DFT results

triclinic SnGeSi2O8 in P1, (001)-plane biaxial strain: +2.4%; GGA-PBEsol; maximum first-shell bond length around oxygen 1.960 Å; lattice strain perpendicular to the (001) planes -0.438 %
orthorhombic TiHfO2S2 in Cmmm, 12 GPa; GGA-PBEsol; maximum first-shell bond length around oxygen 2.059 Å; relative change in volume ΔV/V_0 -6.689 %
monoclinic WHfO5 in Pm; r2SCAN meta-GGA; maximum first-shell bond length around oxygen 2.112 Å
orthorhombic ZnPt3O6 in Cmmm, +0.5% uniaxial deformation along [100]; r2SCAN meta-GGA; maximum first-shell bond length around oxygen 2.176 Å; mean ε_trans -0.147 %
HfZr2O6 in C2, -2.4% uniaxial strain along [100]; GGA-PBEsol; maximum first-shell bond length around oxygen 1.959 Å; mean ε_trans 0.907 %
monoclinic ordered Zr0.5Ti0.5O2 in Cm, +0.8% uniaxial deformation along [010]; GGA-PBEsol; maximum first-shell bond length around oxygen 2.289 Å; mean ε_trans -0.215 %
monoclinic barium bismuth oxide in C2/m, (010)-plane biaxial strain: +1.2%; r2SCAN meta-GGA; maximum first-shell bond length around oxygen 2.336 Å; lattice strain perpendicular to the (010) planes -0.947 %
Cr3SiO8 in Pmmm, +0.8% uniaxial strain along [001]; GGA-PBE; maximum first-shell bond length around oxygen 1.996 Å; mean ε_trans -0.089 %
monoclinic FePd2LiO4 in C2/m, (010)-plane biaxial strain: +2%; GGA-PBE; maximum first-shell bond length around oxygen 2.052 Å; lattice strain perpendicular to the (010) planes -1.267 %
TaNbO4 in Pmmm, at 9 GPa; r2SCAN meta-GGA; maximum first-shell bond length around oxygen 2.076 Å; relative change in volume ΔV/V_0 -3.122 %
orthorhombic scandium orthoniobate (ScNbO4) in Pmn2_1; GGA-PBEsol; maximum first-shell bond length around oxygen 2.140 Å
TiO2-II in Pbcn, -3% biaxial strain in the (010) plane; GGA-PBE; maximum first-shell bond length around oxygen 2.137 Å; lattice strain perpendicular to the (010) planes 3.311 %
orthorhombic MgSn3O4 in Amm2, (001)-plane biaxial strain: +0.8%; PBE+D3(BJ); maximum first-shell bond length around oxygen 2.255 Å; lattice strain perpendicular to the (001) planes -0.683 %
monoclinic BiNa6SbO8 in P2, (100)-plane biaxial strain: -4.5%; GGA-PBEsol; maximum first-shell bond length around oxygen 2.406 Å; lattice strain perpendicular to the (100) planes 2.342 %
orthorhombic calcium carbonate (CaCO3) in Pnma, (001)-plane biaxial strain: +2.4%; r2SCAN meta-GGA; maximum first-shell bond length around oxygen 1.297 Å; lattice strain perpendicular to the (001) planes -3.804 %
orthorhombic CdLiPO4 in Pnma, -1.5% uniaxial deformation along [100]; GGA-PBEsol; maximum first-shell bond length around oxygen 1.568 Å; mean ε_trans 0.465 %
rhombohedral Ta2LiKO6 in R3, (0001) plane strained biaxially by +1.5%, remaining dimensions unchanged; GGA-PBEsol (remark: doubtful); maximum first-shell bond length around oxygen 2.096 Å
hedenbergite (FeCaSi2O6), (100)-plane biaxial strain: -1%; GGA-PBEsol; maximum first-shell bond length around oxygen 1.690 Å; lattice strain perpendicular to the (100) planes 0.740 %
Ca2V2O5 in Pbam, +1.2% uniaxial strain along [100]; GGA-PBE (remark: not the ground state); maximum first-shell bond length around oxygen 1.963 Å; mean ε_trans -0.373 %
monoclinic Ti2ZrHfO8 in Pm, -1.5% uniaxial deformation along [010]; GGA-PBEsol; maximum first-shell bond length around oxygen 2.251 Å; mean ε_trans 0.375 %
TiVO4 in P21/c, -2.4% uniaxial strain along [100]; GGA-PBE; maximum first-shell bond length around oxygen 1.982 Å; mean ε_trans 0.809 %
α-cadmium(II) sulfate; GGA-PBE; maximum first-shell bond length around oxygen 1.512 Å
GaAlO3 in Cm, -0.75% biaxial strain in the (001) plane; GGA-PBEsol; maximum first-shell bond length around oxygen 2.034 Å; lattice strain perpendicular to the (001) planes 0.466 %
orthorhombic NbZr2HfO8 in Pmm2; GGA-PBE; maximum first-shell bond length around oxygen 2.076 Å
monoclinic VTiHf2O8 in Cm, -1.5% uniaxial deformation along [001]; r2SCAN meta-GGA; maximum first-shell bond length around oxygen 2.512 Å; mean ε_trans 0.482 %
TiWO5 in Pmn21, -2.4% biaxial strain in the (001) plane; r2SCAN meta-GGA; maximum first-shell bond length around oxygen 2.034 Å; lattice strain perpendicular to the (001) planes 2.123 %
H2MnFeO4 in Pmc21; r2SCAN meta-GGA; maximum first-shell bond length around oxygen 1.994 Å
orthorhombic HfTiPb2O6 in Amm2, 3 GPa; GGA-PBEsol; maximum first-shell bond length around oxygen 2.060 Å; relative change in volume ΔV/V_0 -2.193 %
orthorhombic MnCdGeO4 in Imma, (001)-plane biaxial strain: -1.2%; GGA-PBEsol; maximum first-shell bond length around oxygen 2.306 Å; lattice strain perpendicular to the (001) planes 1.315 %
W2CO in Cc, at 6 GPa; GGA-PBE; maximum first-shell bond length around oxygen 2.370 Å; relative change in volume ΔV/V_0 -2.151 %
monoclinic hafnium dioxide in P2_1/c, (001)-plane biaxial strain: -1%; GGA-PBE; maximum first-shell bond length around oxygen 2.282 Å; lattice strain perpendicular to the (001) planes 0.933 %
monoclinic Sn2ZnMgO6 in Pm, +1.5% uniaxial deformation along [010]; GGA-PBEsol; maximum first-shell bond length around oxygen 2.294 Å; mean ε_trans -0.607 %